First-principles data

antifluorite Rb2S (Fm-3m, no. 225) (at 6 GPa) was studied in GGA-PBEsol, where its length of lattice vector a equals 7.148 Å, its mass density equals 3.692 g/cm3, its average nearest-neighbor distance equals 3.095 Å, its shortest S–neighbor distance in the first coordination shell equals 3.095 Å, its largest S–ligand distance in the first coordination shell equals 3.095 Å and its volumetric strain equals -19.12 %. In experiments on Rb2S (Fm-3m) at ambient pressure, the density is 2.91 g/cm³ (293 K). In experiments on Rb2S (antifluorite, Fm-3m) at ambient pressure, a = 7.65 Å.
Within GGA-PBE, AgNCO (R3m, no. 160) is found to have a calculated direct band gap of 1.906 eV.